DFT results

Calculations on the tetragonal HfCuSiAs(100) surface (space group P4/nmm) (thickness t = 5.4 Å) with DFT-HSE06 yield a work function Φ of 4.7 eV.
Calculations on the (010) surface of CeRuSn (space group C2/m) (9.5 Å film) with DFT-HSE06 yield a work function Φ of 3.9 eV.
Calculations on an isolated sheet of tetragonal Hf3Te2 (space group I4/mmm) (thickness of 3 layers) with r²SCAN+rVV10 yield a work function Φ of 4.1 eV.
With r²SCAN+rVV10, we obtain for the (110) surface of Fr2Ni3Te4 (space group Fmmm) (8.6 Å film) a work function Φ of 3.3 eV.
With DFT-HSE06, we obtain for the tetragonal ScPdAg(110) surface (space group I4mm) (thickness t = 9.7 Å) a work function Φ of 3.7 eV.
With DFT-PBEsol, we obtain for the (100) surface of BaAgCuSb2 (space group P4/nmm) (7.1 Å film) a work function Φ of 4.0 eV.
With DFT-PBEsol, we obtain for the (100) surface of TiNiGe2 (space group P4/nmm) (11.0 Å film) a work function Φ of 4.5 eV.
With v2-sregTM, we obtain for the cubic HoNiBi(110) surface (space group F-43m) (thickness t = 4.5 Å) (remark: doubtful) a work function Φ of 3.4 eV.
With HSE12s+SOC, we obtain for a (001) thin film of ThC (thickness: approx. 8 Å) a work function Φ of 2.7 eV.
With DFT (LDA), we obtain for the tetragonal Ta5Pd(110) surface (space group P4/mmm) (thickness t = 9.3 Å) a work function Φ of 4.5 eV.
With DFT-PBEsol, we obtain for the tetragonal Sc2O(110) surface (space group I4_1/amd) (thickness t = 10.8 Å) a work function Φ of 3.2 eV.
With HSE12, we obtain for the (10-10) surface of Sc2HfB6 (space group P6/mmm) (4.7 Å film) (remark: doubtful) a work function Φ of 4.2 eV.